Computed values

At the LAK on r²SCAN geometries level, cubic In2O3 (Ia-3) doped with 1.9×10²¹ cm⁻³ P (6.25% of the In sites) (periodic array of neutral dopants, site beside 6 O, at the undoped r2SCAN lattice, site symmetry 2, no spin-orbit coupling) (remark: not checked against measurements; the host is distorted throughout the cell) shows a band velocity relative to the undoped band's (corrected for the array's band folding, at the Fermi surface) of 0.96, a spectral weight kept by the unfolded band (at the Fermi surface) of 71 %, a share of the band on P (at the Fermi surface) of 0.9 % and a share of the band on the replaced atom before doping (at the Fermi surface) of 3.3 %.
According to rev-vdW-DF2//r²SCAN+rVV10, the reaction O-H* + AlMe3 → O-AlMe2* + CH4 (first ligand exchange) on (OH + H)/AlN(10-10) at a coverage of one OH on each surface Al and one H on each surface N (0.93 nm² cell) (remark: not checked against measurements) has an adsorption energy before reaction (negative if bound) of -1.27 eV, a reaction energy (from the separated reactants to the separated products) of -2.72 eV, a reaction energy (from the separated reactants to the adsorbed products, before desorption) of -2.84 eV and a desorption energy of the gaseous product of 0.12 eV.
According to r²SCAN+rVV10 on rev-vdW-DF2 geometries, an ordered monolayer of the silanetriol C2H8O3Si (O-H* + R-Si(OH)3 → O-Si(OH)2R* + H2O, R = ethyl) on (0001) face of 4H-SiC fully covered with OH, one on each surface Si atom (4.07 molecules per nm², 1 per cell) (remark: not checked against measurements; on the hexagonally stacked one of this polytype's two terraces; the silanes aren't cross-linked) has a reaction energy per molecule (from the uncoated surface and the gas, negative if favourable) of -0.55 eV.
According to r²SCAN + T-matrix, interstitial Ni in zinc-blende BP in F-43m (neutral) (remark: not checked against measurements) has a lowest resonant phonon-scattering frequency (sharp or broad, from the scattering phase shifts) of 2.8 THz.
According to rev-vdW-DF2, AlI3 adsorbed on Al-terminated D023-ZrAl3(110) (remark: this method missed its lab check on binding energies; some starts fell apart, so it may be short-lived) has a harmonic free energy of adsorption at 10 Pa (200 °C) of -1.22 eV, a harmonic free energy of adsorption at 10 Pa (300 °C) of -0.95 eV and a harmonic free energy of adsorption at 10 Pa (400 °C) of -0.69 eV.
According to r²SCAN+rVV10, the reaction O-H* + SiH3(NsBu2) → O-SiH2(NsBu2)* + H2 (first ligand exchange; NsBu2 = di-sec-butylamido) on α-cristobalite SiO2(101) with a single-silanol density of 4.9 nm⁻² (1.63 nm² cell) has a H-H distance at the transition state (a bond that the reaction forms) of 1.02 Å, a Si-O distance at the transition state (a bond that the reaction forms) of 1.94 Å, a O-H distance at the transition state (a bond that the reaction breaks) of 1.21 Å, a Si-H distance at the transition state (a bond that the reaction breaks) of 1.66 Å and a lower bound on the transition state's imaginary frequency of 1141 cm-1.
At the rev-vdW-DF2 level, the elementary step *EtCp + *O → *cyclo[C(CHCH3)CHCHCHCH] + *OH over Rh(100) (remark: not checked against measurements) shows a reaction energy (each species adsorbed separately) of -0.47 eV.
At the PBEsol + Landauer transport level, the fcc Rh(111) / 4 atomic planes of bcc Nb(110) / fcc Rh(111) junction (listed from the bottom up, matched at 11:9:11 surface cells, strained by up to 0.4%, each crystal's close-packed rows turned from the last one's by 5° then 5°, the two leads aligned) (remark: the same calculation in r2SCAN missed its lab check on sharp joins of pure metals; an idealized interface) shows a specific resistance of 1.36 fΩ m², a mean electron reflection probability of 75.0 % and a Landauer conductance per area of 0.5498 ×10¹⁵ S/m².
According to rev-vdW-DF2//r²SCAN+rVV10, the removal of one surface atom as ZrI4(g) on initially bare ZrN(100), after adsorbing 4.8 I per nm² (0.84 nm² cell) (remark: not checked against measurements; an upper bound) has a removal energy (at the easiest site found, with any ligands taken from the surface) of 6.70 eV.
At the r²SCAN ΔSCF on r²SCAN+rVV10 geometries level, an N atom (in C12H33HfN4; bonded to H, 2 C and Hf) of reacted Hf(NEtMe)4 (turned into C12H33HfN4 (with H from the slab, on O)) on amorphous HfO2 bearing 6.7 OH groups per square nanometer (coverage 0.42 per nm²) (remark: its lab check passed, but had no case like this; one small patch, and a learned potential made the glass; other products may be lower) shows a core-level N 1s binding energy (from the vacuum level of the adsorbate-free surface, calibrated to one measured line) of 404.01 eV.
At the binary-encounter-Bethe (BEB) theory on G0W0 levels//ωB97X-D3(BJ) level, gaseous LiH (name: lithium hydride) (remark: this method missed its lab check) shows a peak total electron-impact ionization cross section of 3.67 Å².
According to DFT-PBEsol, W at the Ir(111)/TaN(0001) coincidence interface with Ta-terminated WC-type TaN (one solute atom per 1.02 nm², matched at 16:13 surface cells, rotated by 13.9°, TaN strained by 2.7% and 2.7%) (remark: the same calculation in r2SCAN missed its lab check; an idealized interface, with no sites tried inside the TaN; the conductor would break within itself first) has a Rice-Wang change in the work of separation per solute atom (negative if embrittling) (solute on the TaN fracture surface) of 2.82 eV.
At the optB88-vdW//rev-vdW-DF2 level, the reaction between adsorbed Al(N(CH3)2)2 and adsorbed Ti(CH3)Cl3 yielding Al(N(CH3)2)2Cl and Ti(CH3)Cl2 adsorbates on aluminum-terminated Al3Ti(110) (remark: the same calculation in rev-vdW-DF2 missed its lab check) shows an activation barrier from the separately adsorbed reactants of 0.57 eV.
According to LC-ωPBE-D3(BJ)/SMD//B3LYP-D4, the cleavage of the Si-N bond in Si(OH)3-NH2 (a Si3N4 model cluster) by aqueous F⁻ (6 further explicit waters, etchant at 1 mol/L, associative path) (remark: this method missed its lab check; ωB97M-V's Si-N barriers are far below those from measured etch rates) has a Gibbs energy barrier at 25 °C (largest rise from the reactants or any minimum reached first) of 39.0 kJ/mol and a log10 of the Eyring rate per bond in s⁻¹ (25 °C, 1 mol/L of etchant) of 6.0.
According to r²SCAN+rVV10, the band of the umbrella of CH3 bonded to C (3 modes per cell) at the reacting site before the step O-H* + O-SiH2(NHtBu)* → (O)2SiH2* + tBuNH2 (earlier: SiH2(NHtBu)2 binds at O-H and loses NHtBu as tBuNH2) on amorphous InGaZnO4 with 6.9 OH per nm² (1.2 nm² cell) (remark: such values missed their lab check in r2SCAN+rVV10; one small patch, and a learned potential made the glass) has a harmonic wavenumber (intensity-weighted mean) of 1389 cm-1 and a harmonic wavenumber with D in place of H of 1078 cm-1.
At the HSE06-D3(BJ)//r²SCAN+rVV10 level, the etch step (*Si)(*SiH)2Si• + ClF3(g) → (*Si)(*SiH)2SiF + ClF2(g) (the dangling bond taking F from ClF3) on Si(110):H (1 H per top Si) (1.25 nm² cell) (remark: this method missed its lab check on barriers; a structure isn't fully relaxed; no saddle was found; other bonds change too; semilocal DFT tends to lower or remove radicals' barriers) shows an overall barrier (largest rise from any state to a later one, desorption included) of 2.67 eV.